Computed values

Ba3Sr3O2Se4 (C2) by HSE12 => theoretical band gap E_g 3.0 eV
Zn3Al (P-6m2) by SCAN => theoretical band gap E_g 0.0 eV
Zr4Pt2CN (P-3m1) by OFR2 => theoretical band gap E_g 0.0 eV
LaMnGa (P4/nmm) by HSE06 (remark: not the ground state) => theoretical band gap E_g 0.0 eV
Ca3Bi2 (P-3m1) by HSE12s (remark: doubtful: it relaxed to a cell whose proportions differ from the given one's by over 8%) => theoretical band gap E_g 1.0 eV
PdAg3 (I4/mmm) by r2SCAN+SOC => theoretical band gap E_g 0.0 eV
rutile SnO2 (P42/mnm) by TASK => theoretical band gap E_g 2.6 eV [experiment: band gap = 3.5 eV (n-type electrode)]
Mg2PtRhCu4 (I4/mmm) by HSE06 => theoretical band gap E_g 0.0 eV
Ti2Se (P63/mmc), -1.2% (0001) biaxial strain by HSE06 => theoretical band gap E_g 0.0 eV
Ba2Sr2AsSbI2 (P2/m) by HSE06 => theoretical band gap E_g 1.6 eV
ScZr2AgCu2Al3 (Amm2) by AM05 => theoretical band gap E_g 0.0 eV
Ba2Sb2S5 (P21/c) by DD-PBE0 => theoretical band gap E_g 2.2 eV
RhCu (P4mm), keeping the PtCu lattice by HSE12 => theoretical band gap E_g 0.0 eV
monoclinic Ag2CO3, +1.5% (010) biaxial strain by HSE06 => theoretical band gap E_g 2.1 eV [experiment: unstrained Ag2CO3 (monoclinic, P21/m): band gap = 2.5 eV]
W4NbMo3 (Cm) by HSE06 => theoretical band gap E_g 0.0 eV
VGeSb (I4mm), on the lattice of VGeAs by N12 => theoretical band gap E_g 0.0 eV
Hg4CdS5 (I-4m2) by HSE06 => theoretical band gap E_g 0.7 eV
MgIn3O (Pm-3m), keeping the MgY3O lattice by PBEsol => theoretical band gap E_g 0.0 eV
chalcopyrite-type CuPN2, uniaxial strain ε = +1.6% along [001] by TPSS => theoretical band gap E_g 1.9 eV
Al4P3As (Amm2), -1.5% biaxial strain in the (010) plane by HSE06 => theoretical band gap E_g 1.9 eV
InAlP2 (P-4m2), 2 GPa by DD-r2SCANH => theoretical band gap E_g 2.3 eV [experiment: Al0.5In0.5P (alloy, F-43m): smallest direct gap = 2.61 eV (film, 6e+17 carriers per cm³, p-type cladding layer in laser structure, photoreflectance)]
Ti2CO (R3m) by LDA => theoretical band gap E_g 0.0 eV
YRu2GeSi (Fmm2) by rev-vdW-DF2 => theoretical band gap E_g 0.0 eV
CsRbIn2I4 (C2) by WC => theoretical band gap E_g 2.2 eV
NdCuP2 (I-4m2) by HSE06 => theoretical band gap E_g 0.0 eV
LaNi2Si2 (I4/mmm) by HSE06 => theoretical band gap E_g 0.0 eV
PdZn (C2/m) by r2SCAN => theoretical band gap E_g 0.0 eV
SrMn2F6 (P-31m) by r2SCAN0 => theoretical band gap E_g 5.8 eV
thortveitite-type Y2Si2O7, -0.75% (100) biaxial strain by HSE06 => theoretical band gap E_g 6.6 eV
HfMoZrCN2 (Cmcm), at 16 GPa by PBEsol => theoretical band gap E_g 0.0 eV
Ga2TaBiO8 (Cmmm) by HSE06 => theoretical band gap E_g 1.8 eV
HfTiPd2W2 (Imm2), +2.25% uniaxial strain along [010], other dimensions held by rev-vdW-DF2 => theoretical band gap E_g 0.0 eV